Relaxed structures from a DFT study of the reaction Ti(NMe2)4 → Ti(NMe2)3* + NMe2* (dissociative adsorption) on bare Ag(111)

They can include metastable forms and reference structures, such as a clean host or a free molecule. Learned potentials proposed many of the starting structures, and made any amorphous part.

A slab (Ag64C8H24N4Ti), relaxed in r2SCAN+rVV10 with the first 32 atoms held:
101
Lattice="11.5303 0 0 -5.7651 9.9855 0 0 0 27.5" pbc="T T F"
Ag 0 1.664 6
Ag 2.883 1.664 6
Ag 5.765 1.664 6
Ag 8.648 1.664 6
Ag -1.441 4.161 6
Ag 1.441 4.161 6
Ag 4.324 4.161 6
Ag 7.206 4.161 6
Ag -2.883 6.657 6
Ag 0 6.657 6
Ag 2.883 6.657 6
Ag 5.765 6.657 6
Ag -4.324 9.153 6
Ag -1.441 9.153 6
Ag 1.441 9.153 6
Ag 4.324 9.153 6
Ag 1.441 0.832 8.354
Ag 4.324 0.832 8.354
Ag 7.206 0.832 8.354
Ag 10.089 0.832 8.354
Ag 0 3.329 8.354
Ag 2.883 3.329 8.354
Ag 5.765 3.329 8.354
Ag 8.648 3.329 8.354
Ag -1.441 5.825 8.354
Ag 1.441 5.825 8.354
Ag 4.324 5.825 8.354
Ag 7.206 5.825 8.354
Ag -2.883 8.321 8.354
Ag 0 8.321 8.354
Ag 2.883 8.321 8.354
Ag 5.765 8.321 8.354
Ag -0.001 0.006 10.679
Ag 2.871 -0.001 10.677
Ag 5.753 0.006 10.678
Ag 8.639 0.004 10.679
Ag 1.431 2.517 10.697
Ag 4.315 2.502 10.68
Ag 7.198 2.501 10.691
Ag 10.081 2.497 10.681
Ag -0.005 5.011 10.726
Ag 2.867 5.012 10.733
Ag 5.76 5.001 10.682
Ag 8.638 4.998 10.684
Ag -1.429 7.484 10.716
Ag 4.295 7.481 10.72
Ag 7.194 7.5 10.678
Ag 1.435 7.474 10.754
Ag -0.013 1.667 13.034
Ag 2.872 1.657 12.997
Ag 5.755 1.673 13.044
Ag 8.635 1.674 13.042
Ag -1.467 4.144 13.004
Ag 4.337 4.161 13.004
Ag 7.194 4.163 13.044
Ag -2.912 6.668 13.003
Ag 5.771 6.663 13.028
Ag -4.334 9.161 13.046
Ag -1.46 9.173 13.018
Ag 1.42 9.189 12.996
Ag 4.332 9.178 12.992
Ag 1.423 4.167 13.082
Ag -0.01 6.659 13.166
Ag 2.882 6.653 13.186
H 2.546 2.158 15.461
H 3.614 3.554 15.52
H -2.375 6.413 15.524
H -1.275 8.475 15.528
H 3.995 8.793 15.47
H 2.241 8.909 15.503
H -1.488 4.896 15.57
H 0.053 2.557 15.726
H 5.096 6.638 15.683
N -0.297 6.628 15.818
N 3.007 6.956 15.78
C 2.777 3.074 16.031
C -1.537 5.892 16.014
C 3.09 8.395 15.96
N 1.618 3.935 16.1
H 0.378 8.619 16.107
Ti 1.456 5.837 16.248
C -0.526 8.017 16.196
H 4.18 5.265 16.291
C 4.23 6.354 16.302
C 0.458 3.175 16.543
H -0.337 3.829 16.902
H 3.103 2.758 17.034
H 3.153 8.669 17.024
H -1.786 5.801 17.084
H -0.908 8.095 17.224
H 4.419 6.681 17.335
H 0.73 2.505 17.369
N 1.536 5.943 18.169
H 1.241 8.033 18.154
H 1.949 3.934 18.621
C 1.425 7.215 18.852
C 1.824 4.893 19.119
H 2.345 7.453 19.406
H 0.601 7.21 19.581
H 2.747 5.107 19.68
H 1.018 4.791 19.861

A slab (Ag64C8H24N4Ti), relaxed in r2SCAN+rVV10 with the first 32 atoms held:
101
Lattice="11.5303 0 0 -5.7651 9.9855 0 0 0 27.5" pbc="T T F"
Ag 0 1.664 6
Ag 2.883 1.664 6
Ag 5.765 1.664 6
Ag 8.648 1.664 6
Ag -1.441 4.161 6
Ag 1.441 4.161 6
Ag 4.324 4.161 6
Ag 7.206 4.161 6
Ag -2.883 6.657 6
Ag 0 6.657 6
Ag 2.883 6.657 6
Ag 5.765 6.657 6
Ag -4.324 9.153 6
Ag -1.441 9.153 6
Ag 1.441 9.153 6
Ag 4.324 9.153 6
Ag 1.441 0.832 8.354
Ag 4.324 0.832 8.354
Ag 7.206 0.832 8.354
Ag 10.089 0.832 8.354
Ag 0 3.329 8.354
Ag 2.883 3.329 8.354
Ag 5.765 3.329 8.354
Ag 8.648 3.329 8.354
Ag -1.441 5.825 8.354
Ag 1.441 5.825 8.354
Ag 4.324 5.825 8.354
Ag 7.206 5.825 8.354
Ag -2.883 8.321 8.354
Ag 0 8.321 8.354
Ag 2.883 8.321 8.354
Ag 5.765 8.321 8.354
Ag 2.872 0.003 10.682
Ag 5.767 0 10.695
Ag 11.521 0.005 10.682
Ag -1.443 2.5 10.679
Ag 1.435 2.501 10.679
Ag 4.31 2.496 10.68
Ag 7.192 2.505 10.685
Ag -0.011 5.021 10.712
Ag 2.874 5.018 10.717
Ag 5.76 5.001 10.684
Ag 8.637 4.996 10.683
Ag -1.433 7.489 10.715
Ag 4.296 7.48 10.717
Ag 7.196 7.503 10.679
Ag 2.865 9.982 10.695
Ag 1.436 7.482 10.77
Ag -0.008 1.669 13.038
Ag 2.869 1.671 13.041
Ag 5.752 1.676 13.037
Ag 8.636 1.688 12.996
Ag 1.42 4.146 12.995
Ag -1.464 4.158 13.016
Ag 4.337 4.151 12.994
Ag -2.913 6.658 13.002
Ag 5.771 6.661 13.027
Ag -4.336 9.165 13.041
Ag -1.464 9.186 13.006
Ag 4.331 9.166 13.003
Ag 7.196 4.166 13.052
Ag 1.422 9.166 13.084
Ag -0.012 6.666 13.167
Ag 2.881 6.674 13.191
H 8.314 1.18 15.464
H 2.212 4.434 15.521
H 3.966 4.522 15.467
H -1.31 4.869 15.53
H -2.372 6.944 15.52
H 3.608 9.763 15.519
H -1.463 8.447 15.565
H 5.816 0.794 15.742
H 5.109 6.635 15.685
N 3.011 6.379 15.769
N -0.298 6.697 15.817
C 8.541 0.263 16.033
C 3.074 4.94 15.963
C -1.527 7.452 16.011
H 0.343 4.694 16.102
N 1.611 9.394 16.106
C -0.55 5.312 16.194
Ti 1.455 7.491 16.242
H 4.226 8.054 16.232
C 4.245 6.965 16.283
C 6.225 0.177 16.557
H -0.335 9.513 16.926
H 8.873 0.575 17.036
H 3.144 4.676 17.028
H -1.775 7.548 17.08
H -0.929 5.241 17.224
H 4.415 6.669 17.329
H 6.508 0.848 17.378
H 1.222 5.294 18.141
N 1.533 7.382 18.162
H 1.959 9.386 18.621
C 1.403 6.109 18.842
C 1.823 8.428 19.116
H 2.313 5.864 19.409
H 0.569 6.121 19.559
H 2.74 8.205 19.683
H 1.012 8.534 19.853

A slab (Ag64C8H24N4Ti), relaxed in r2SCAN+rVV10 with the first 32 atoms held:
101
Lattice="11.5303 0 0 -5.7651 9.9855 0 0 0 27.5" pbc="T T F"
Ag 0 1.664 6
Ag 2.883 1.664 6
Ag 5.765 1.664 6
Ag 8.648 1.664 6
Ag -1.441 4.161 6
Ag 1.441 4.161 6
Ag 4.324 4.161 6
Ag 7.206 4.161 6
Ag -2.883 6.657 6
Ag 0 6.657 6
Ag 2.883 6.657 6
Ag 5.765 6.657 6
Ag -4.324 9.153 6
Ag -1.441 9.153 6
Ag 1.441 9.153 6
Ag 4.324 9.153 6
Ag 1.441 0.832 8.354
Ag 4.324 0.832 8.354
Ag 7.206 0.832 8.354
Ag 10.089 0.832 8.354
Ag 0 3.329 8.354
Ag 2.883 3.329 8.354
Ag 5.765 3.329 8.354
Ag 8.648 3.329 8.354
Ag -1.441 5.825 8.354
Ag 1.441 5.825 8.354
Ag 4.324 5.825 8.354
Ag 7.206 5.825 8.354
Ag -2.883 8.321 8.354
Ag 0 8.321 8.354
Ag 2.883 8.321 8.354
Ag 5.765 8.321 8.354
Ag 2.875 0.005 10.693
Ag 5.756 0.004 10.696
Ag 8.639 0.007 10.695
Ag 11.523 0.005 10.694
Ag 1.43 2.5 10.692
Ag 4.314 2.507 10.705
Ag 7.199 2.5 10.695
Ag 10.079 2.502 10.695
Ag -0.012 4.997 10.693
Ag 2.874 4.999 10.707
Ag 5.753 4.991 10.695
Ag 8.64 4.999 10.695
Ag -1.449 7.495 10.692
Ag 1.437 7.49 10.706
Ag 4.307 7.495 10.696
Ag 7.201 7.496 10.687
Ag -0.017 1.671 13.047
Ag 2.866 1.662 13.028
Ag 5.757 1.669 13.04
Ag 8.637 1.672 13.049
Ag -1.456 4.163 13.05
Ag 1.421 4.162 13.03
Ag 7.2 4.168 13.037
Ag -2.893 6.663 13.045
Ag -0.02 6.661 13.029
Ag 5.758 6.666 12.998
Ag -4.334 9.16 13.044
Ag -1.452 9.158 13.046
Ag 1.431 9.163 13.039
Ag 4.317 9.163 13.036
Ag 4.308 4.178 13.073
Ag 2.88 6.653 13.079
H 3.096 2.212 15.357
H 5.503 6.405 15.417
H 0.599 6.652 15.364
H 2.128 8.566 15.444
H 5.538 2.5 15.457
H 7.071 6.301 16.222
H 6.193 7.849 16.17
C 3.043 2.776 16.311
H 2.063 3.261 16.337
H 0.967 5.205 16.31
C 1.068 6.294 16.303
C 6.073 6.761 16.294
C 5.406 3.088 16.386
N 4.116 3.734 16.419
H 6.215 3.82 16.428
N 2.448 6.703 16.393
C 2.572 8.142 16.367
H 3.62 8.449 16.397
H 3.08 2.027 17.119
H 0.464 6.703 17.129
H 5.531 2.38 17.222
Ti 3.766 5.495 17.155
H 2.043 8.615 17.211
N 5.382 6.411 17.512
C 6.064 6.836 18.707
H 6.194 7.928 18.727
H 7.066 6.389 18.778
N 3.072 5.121 18.889
H 4.025 3.262 19.078
H 2.034 6.937 19.058
C 3.37 3.925 19.645
C 2.229 6.03 19.633
H 5.492 6.54 19.587
H 2.455 3.369 19.899
H 1.262 5.57 19.886
H 3.873 4.17 20.592
H 2.704 6.326 20.581

A slab (Ag64C8H24N4Ti), relaxed in r2SCAN+rVV10 with the first 32 atoms held:
101
Lattice="11.5303 0 0 -5.7651 9.9855 0 0 0 27.5" pbc="T T F"
Ag 0 1.664 6
Ag 2.883 1.664 6
Ag 5.765 1.664 6
Ag 8.648 1.664 6
Ag -1.441 4.161 6
Ag 1.441 4.161 6
Ag 4.324 4.161 6
Ag 7.206 4.161 6
Ag -2.883 6.657 6
Ag 0 6.657 6
Ag 2.883 6.657 6
Ag 5.765 6.657 6
Ag -4.324 9.153 6
Ag -1.441 9.153 6
Ag 1.441 9.153 6
Ag 4.324 9.153 6
Ag 1.441 0.832 8.354
Ag 4.324 0.832 8.354
Ag 7.206 0.832 8.354
Ag 10.089 0.832 8.354
Ag 0 3.328 8.354
Ag 2.883 3.328 8.354
Ag 5.765 3.328 8.354
Ag 8.648 3.328 8.354
Ag -1.441 5.825 8.354
Ag 1.441 5.825 8.354
Ag 4.324 5.825 8.354
Ag 7.206 5.825 8.354
Ag -2.883 8.321 8.354
Ag 0 8.321 8.354
Ag 2.883 8.321 8.354
Ag 5.765 8.321 8.354
Ag 2.875 0.003 10.679
Ag 5.757 0.008 10.683
Ag 1.437 2.496 10.678
Ag 4.314 2.501 10.682
Ag 7.189 2.499 10.679
Ag 10.081 2.504 10.684
Ag -0.015 5.001 10.685
Ag 2.877 5.01 10.695
Ag 5.758 5.02 10.716
Ag 8.638 4.993 10.684
Ag -1.449 7.502 10.68
Ag 1.443 7.487 10.696
Ag 7.18 7.484 10.717
Ag 2.887 9.978 10.715
Ag 5.735 9.98 10.713
Ag 4.326 7.498 10.77
Ag -0.009 1.685 13.015
Ag 2.873 1.669 13.038
Ag 5.75 1.67 13.041
Ag 8.631 1.69 13.002
Ag 4.315 4.148 13.003
Ag 1.415 4.159 12.995
Ag 7.205 4.154 13.026
Ag -2.869 6.651 12.995
Ag -0.018 6.662 13.035
Ag -4.322 9.178 12.997
Ag -1.455 9.163 13.041
Ag 1.401 9.158 13.006
Ag -1.452 4.166 13.052
Ag 2.861 6.668 13.087
Ag 5.749 6.65 13.184
Ag 4.309 9.158 13.166
H 8.726 1.121 15.531
H -0.473 1.161 15.526
H 3.373 4.465 15.523
H 1.636 4.729 15.464
H -3.381 6.699 15.472
H -4.124 8.29 15.525
H 2.063 9.596 15.567
H 6.802 4.694 15.674
H 0.787 7.119 15.711
N 6.062 6.673 15.775
N 4.156 9.391 15.811
C 8.677 0.132 16.014
C 2.55 4.971 16.031
C -4.168 7.293 15.967
N 2.745 6.403 16.091
H -5.305 9.768 16.087
C 11.025 0.279 16.187
Ti 4.326 7.474 16.242
H 5.148 4.821 16.254
C 6.123 5.308 16.287
C 1.52 7.055 16.531
H 1.712 8.064 16.896
H 2.431 4.541 17.038
H -3.901 7.354 17.033
H 8.479 0.298 17.085
H 10.915 0.643 17.219
H 6.483 5.292 17.326
H 1.058 6.492 17.353
H 6.141 8.729 18.147
N 4.454 7.458 18.162
H 2.897 6.124 18.616
C 5.511 8.177 18.845
C 3.673 6.702 19.114
H 6.161 7.491 19.409
H 5.102 8.901 19.567
H 4.306 6.002 19.681
H 3.189 7.361 19.851

A slab (Ag64C8H24N4Ti), relaxed in r2SCAN+rVV10 with the first 32 atoms held:
101
Lattice="11.5303 0 0 -5.7651 9.9855 0 0 0 27.5" pbc="T T F"
Ag 0 1.664 6
Ag 2.883 1.664 6
Ag 5.765 1.664 6
Ag 8.648 1.664 6
Ag -1.441 4.161 6
Ag 1.441 4.161 6
Ag 4.324 4.161 6
Ag 7.206 4.161 6
Ag -2.883 6.657 6
Ag 0 6.657 6
Ag 2.883 6.657 6
Ag 5.765 6.657 6
Ag -4.324 9.153 6
Ag -1.441 9.153 6
Ag 1.441 9.153 6
Ag 4.324 9.153 6
Ag 1.441 0.832 8.354
Ag 4.324 0.832 8.354
Ag 7.206 0.832 8.354
Ag 10.089 0.832 8.354
Ag 0 3.329 8.354
Ag 2.883 3.329 8.354
Ag 5.765 3.329 8.354
Ag 8.648 3.329 8.354
Ag -1.441 5.825 8.354
Ag 1.441 5.825 8.354
Ag 4.324 5.825 8.354
Ag 7.206 5.825 8.354
Ag -2.883 8.321 8.354
Ag 0 8.321 8.354
Ag 2.883 8.321 8.354
Ag 5.765 8.321 8.354
Ag 2.891 0.012 10.687
Ag 8.629 0.007 10.688
Ag 11.519 0.013 10.704
Ag 1.422 2.485 10.696
Ag 4.307 2.538 10.73
Ag 7.2 2.494 10.687
Ag 10.079 2.495 10.687
Ag -2.884 4.998 10.69
Ag -0.026 4.996 10.693
Ag 2.882 5.001 10.734
Ag 5.752 4.985 10.702
Ag -4.317 7.505 10.661
Ag -1.437 7.501 10.688
Ag 1.466 7.467 10.743
Ag 4.299 7.479 10.71
Ag -0.004 9.982 10.685
Ag 5.838 6.706 12.943
Ag 5.739 1.649 13.002
Ag 2.852 1.668 13.04
Ag 1.363 4.131 12.971
Ag 7.221 4.161 13.026
Ag -2.871 6.67 13.035
Ag -0.032 6.654 13.037
Ag -4.319 9.182 13.022
Ag 4.293 9.157 13.007
Ag -0.056 1.675 13.126
Ag 8.629 1.653 13.063
Ag -1.496 4.126 13.092
Ag 4.365 4.159 13.143
Ag 1.42 9.149 13.054
Ag -1.453 9.158 13.057
Ag 2.843 6.661 13.203
N 3.747 5.438 14.938
H 2.125 4.128 15.237
H 5.428 6.711 15.195
H 6.042 1.577 15.53
H 6.814 3.161 15.577
H 4.544 9.594 15.612
H -5.225 9.664 15.611
Ti 9.599 2.414 15.677
H 0.061 4.461 15.676
H -0.91 5.926 15.667
C 2.845 4.72 15.816
C 4.706 6.125 15.782
C 6.729 2.213 16.117
C 11.171 -0.001 16.162
C -0.719 4.993 16.223
H -3.305 5.787 16.238
H 1.557 9.562 16.173
N -0.406 1.446 16.273
N 8.014 1.564 16.277
H 1.679 1.737 16.263
N -1.926 4.198 16.325
H 5.287 5.421 16.403
H 3.386 4.012 16.469
H 2.275 5.4 16.473
H 4.208 6.83 16.472
C 7.846 0.252 16.868
C 0.804 1.943 16.897
C 8.534 4.975 16.914
H 6.257 2.403 17.092
H 0.75 3.015 17.073
H 7.666 4.358 17.135
H 3.038 9.792 17.128
H -0.335 5.261 17.218
H 5.43 9.514 17.156
H 7.244 0.32 17.784
H 0.967 1.448 17.864
H -2.66 5.434 17.854

A slab (Ag64C8H24N4Ti), relaxed in r2SCAN+rVV10 with the first 32 atoms held:
101
Lattice="11.5303 0 0 -5.7651 9.9855 0 0 0 27.5" pbc="T T F"
Ag 0 1.664 6
Ag 2.883 1.664 6
Ag 5.765 1.664 6
Ag 8.648 1.664 6
Ag -1.441 4.161 6
Ag 1.441 4.161 6
Ag 4.324 4.161 6
Ag 7.206 4.161 6
Ag -2.883 6.657 6
Ag 0 6.657 6
Ag 2.883 6.657 6
Ag 5.765 6.657 6
Ag -4.324 9.153 6
Ag -1.441 9.153 6
Ag 1.441 9.153 6
Ag 4.324 9.153 6
Ag 1.441 0.832 8.354
Ag 4.324 0.832 8.354
Ag 7.206 0.832 8.354
Ag 10.089 0.832 8.354
Ag 0 3.329 8.354
Ag 2.883 3.329 8.354
Ag 5.765 3.329 8.354
Ag 8.648 3.329 8.354
Ag -1.441 5.825 8.354
Ag 1.441 5.825 8.354
Ag 4.324 5.825 8.354
Ag 7.206 5.825 8.354
Ag -2.883 8.321 8.354
Ag 0 8.321 8.354
Ag 2.883 8.321 8.354
Ag 5.765 8.321 8.354
Ag 5.75 0.021 10.693
Ag 8.648 0.022 10.696
Ag 1.432 2.483 10.661
Ag 4.319 2.495 10.69
Ag 7.203 2.506 10.688
Ag 10.074 2.499 10.704
Ag -0.002 5.019 10.708
Ag 2.884 5.008 10.701
Ag 5.765 4.999 10.688
Ag 8.633 5.005 10.689
Ag -4.321 7.495 10.685
Ag -1.409 7.479 10.744
Ag 1.435 7.486 10.735
Ag 4.281 7.482 10.73
Ag -2.89 9.976 10.688
Ag 5.76 9.972 10.688
Ag 1.439 4.075 12.941
Ag -0.021 1.646 13.022
Ag 2.879 1.648 13.036
Ag 4.333 4.147 13.024
Ag -1.454 4.188 13.001
Ag 5.768 6.687 13.002
Ag -1.453 9.182 13.037
Ag 1.429 9.236 12.972
Ag 4.307 9.178 13.039
Ag 5.768 1.729 13.092
Ag 8.612 1.708 13.125
Ag 7.21 4.183 13.066
Ag 2.907 6.621 13.14
Ag -2.886 6.678 13.055
Ag -4.332 9.16 13.058
Ag -0.02 6.691 13.205
N 1.494 6.514 14.938
H 1.217 4.423 15.192
H 1.833 8.571 15.241
H 5.909 6.432 15.522
H -0.908 2.202 15.615
H -1.738 3.757 15.604
H 4.945 4.957 15.582
H 6.255 0.195 15.669
H 4.5 0.284 15.676
Ti 7.007 2.947 15.678
C 1.376 5.338 15.78
C 1.679 7.651 15.818
C 5.719 5.518 16.114
H -3.247 6.363 16.143
C 5.405 0.594 16.225
C 9.89 2.819 16.161
H 9.425 0.184 16.277
N 5.476 2.037 16.33
N 8.618 2.13 16.274
H 3.405 2.411 16.256
N 6.937 4.748 16.267
H 2.28 5.178 16.393
H 0.523 5.422 16.477
H 2.567 7.528 16.464
H 0.812 7.807 16.484
C 7.983 5.568 16.844
C 8.801 0.838 16.905
C 4.265 2.562 16.927
H 7.848 0.342 17.078
H 4.354 3.623 17.144
H -2.67 4.977 17.094
H 5.322 5.83 17.091
H 5.38 0.124 17.219
H -1.223 3.044 17.154
H 7.625 6.052 17.762
H 9.305 0.952 17.874
H 4.048 2.04 17.868

A slab (Ag64C8H24N4Ti), relaxed in r2SCAN+rVV10 with the first 32 atoms held:
101
Lattice="11.5303 0 0 -5.7651 9.9855 0 0 0 27.5" pbc="T T F"
Ag 0 1.664 6
Ag 2.883 1.664 6
Ag 5.765 1.664 6
Ag 8.648 1.664 6
Ag -1.441 4.161 6
Ag 1.441 4.161 6
Ag 4.324 4.161 6
Ag 7.206 4.161 6
Ag -2.883 6.657 6
Ag 0 6.657 6
Ag 2.883 6.657 6
Ag 5.765 6.657 6
Ag -4.324 9.153 6
Ag -1.441 9.153 6
Ag 1.441 9.153 6
Ag 4.324 9.153 6
Ag 1.441 0.832 8.354
Ag 4.324 0.832 8.354
Ag 7.206 0.832 8.354
Ag 10.089 0.832 8.354
Ag 0 3.329 8.354
Ag 2.883 3.329 8.354
Ag 5.765 3.329 8.354
Ag 8.648 3.329 8.354
Ag -1.441 5.825 8.354
Ag 1.441 5.825 8.354
Ag 4.324 5.825 8.354
Ag 7.206 5.825 8.354
Ag -2.883 8.321 8.354
Ag 0 8.321 8.354
Ag 2.883 8.321 8.354
Ag 5.765 8.321 8.354
Ag 5.743 0.024 10.695
Ag -1.44 2.507 10.675
Ag 1.437 2.49 10.662
Ag 4.315 2.509 10.696
Ag 7.191 2.51 10.695
Ag 0.001 5.025 10.701
Ag 2.896 5.011 10.728
Ag 5.762 4.998 10.684
Ag 8.627 4.997 10.705
Ag -1.42 7.483 10.734
Ag 1.436 7.484 10.734
Ag 4.286 7.472 10.744
Ag 7.198 7.489 10.691
Ag -2.892 9.977 10.685
Ag 2.882 9.984 10.669
Ag 5.759 9.976 10.687
Ag 1.448 4.09 12.946
Ag -0.012 1.652 13.027
Ag 2.87 1.652 13.016
Ag 8.654 1.681 12.98
Ag -1.443 4.171 12.997
Ag 5.759 6.655 13.036
Ag -4.338 9.151 13.05
Ag -1.464 9.188 13.05
Ag 4.315 9.164 13.033
Ag 1.424 9.253 12.964
Ag 5.746 1.716 13.116
Ag 4.354 4.168 13.108
Ag 7.194 4.176 13.096
Ag -2.899 6.672 13.051
Ag -0.049 6.698 13.154
Ag 2.882 6.652 13.19
N 1.372 6.639 14.931
H 1.167 4.542 15.171
H 1.505 8.727 15.248
H 9.399 2.672 15.492
H 6.099 6.622 15.505
H 3.117 1.499 15.614
H 7.927 1.709 15.625
Ti 5.835 3.727 15.697
C 1.268 5.459 15.769
C 1.408 7.79 15.813
H 3.234 3.235 15.921
H -2.19 5.037 15.878
H 5.074 0.067 16.043
C 8.477 2.537 16.082
N 7.693 3.753 16.094
H 4.528 7.124 16.125
N 5.005 2.147 16.315
C 3.556 2.254 16.287
H 2.154 5.334 16.409
H 0.386 5.505 16.431
C 5.435 6.555 16.375
H 0.491 7.867 16.423
H 2.26 7.745 16.514
C 8.486 4.873 16.554
H 7.901 5.79 16.579
C 5.426 0.836 16.747
N 5.12 5.178 16.694
H 6.51 0.768 16.811
H 8.77 2.245 17.101
H 5.935 7.057 17.217
H 3.131 2.104 17.29
H -2.644 4.683 17.56
H 5.008 0.601 17.736
C 4.422 5.078 17.959
H 3.519 5.703 17.972
H 4.133 4.048 18.167
H 5.067 5.422 18.779

A slab (Ag64C8H24N4Ti), relaxed in r2SCAN+rVV10 with the first 32 atoms held:
101
Lattice="11.5303 0 0 -5.7651 9.9855 0 0 0 27.5" pbc="T T F"
Ag 0 1.664 6
Ag 2.883 1.664 6
Ag 5.765 1.664 6
Ag 8.648 1.664 6
Ag -1.441 4.161 6
Ag 1.441 4.161 6
Ag 4.324 4.161 6
Ag 7.206 4.161 6
Ag -2.883 6.657 6
Ag 0 6.657 6
Ag 2.883 6.657 6
Ag 5.765 6.657 6
Ag -4.324 9.153 6
Ag -1.441 9.153 6
Ag 1.441 9.153 6
Ag 4.324 9.153 6
Ag 1.441 0.832 8.354
Ag 4.324 0.832 8.354
Ag 7.206 0.832 8.354
Ag 10.089 0.832 8.354
Ag 0 3.328 8.354
Ag 2.883 3.328 8.354
Ag 5.765 3.328 8.354
Ag 8.648 3.328 8.354
Ag -1.441 5.825 8.354
Ag 1.441 5.825 8.354
Ag 4.324 5.825 8.354
Ag 7.206 5.825 8.354
Ag -2.883 8.321 8.354
Ag 0 8.321 8.354
Ag 2.883 8.321 8.354
Ag 5.765 8.321 8.354
Ag 5.744 0.013 10.674
Ag 8.655 0.012 10.675
Ag 11.527 0.001 10.685
Ag -1.419 2.495 10.711
Ag 1.437 2.489 10.678
Ag 4.298 2.497 10.704
Ag 7.2 2.507 10.689
Ag -0.006 5.025 10.719
Ag 2.875 5.019 10.718
Ag 5.763 4.995 10.691
Ag 8.642 4.988 10.684
Ag -1.424 7.486 10.729
Ag 1.439 7.487 10.728
Ag 4.289 7.471 10.737
Ag 7.192 7.497 10.692
Ag -2.895 9.978 10.673
Ag 1.43 9.264 12.944
Ag 5.753 1.703 13.044
Ag 8.656 1.705 13.029
Ag 1.438 4.098 12.968
Ag -1.442 4.164 13.037
Ag 4.321 4.164 13.029
Ag -2.899 6.642 13.002
Ag -1.466 9.196 13.027
Ag 4.325 9.162 13.006
Ag 0.022 1.644 13.124
Ag 2.861 1.623 13.085
Ag 7.199 4.172 13.058
Ag -0.038 6.725 13.148
Ag 5.752 6.653 13.055
Ag -4.339 9.149 13.062
Ag 2.885 6.665 13.199
N 1.382 6.807 14.941
H 1.085 4.742 15.23
H 1.611 8.902 15.207
H -3.132 6.86 15.522
H 9.551 1.239 15.633
H -2.124 8.306 15.577
H 4.564 9.643 15.602
Ti 1.622 0.392 15.67
H 4.199 2.998 15.66
H 2.447 3.144 15.664
C 1.227 5.66 15.813
C 1.488 7.979 15.791
H 6.033 6.995 16.143
C -2.915 7.769 16.11
C 10.267 0.593 16.167
H 5.23 0.834 16.228
C 3.288 2.717 16.213
N 0.031 1.24 16.275
N 3.172 1.276 16.317
H -0.723 3.207 16.314
N -4.109 8.575 16.263
H 0.592 8.111 16.422
H 2.104 5.514 16.468
H 0.344 5.761 16.468
H 2.355 7.91 16.471
C 6.352 7.786 16.84
C 4.371 0.715 16.906
C -0.106 2.53 16.923
H 0.863 2.999 17.086
H -2.526 7.448 17.089
H 5.489 8.402 17.083
H -1.516 9.643 17.129
H 9.851 0.375 17.162
H 3.335 3.183 17.209
H 4.612 1.233 17.844
H 6.693 7.3 17.763
H -0.596 2.418 17.899
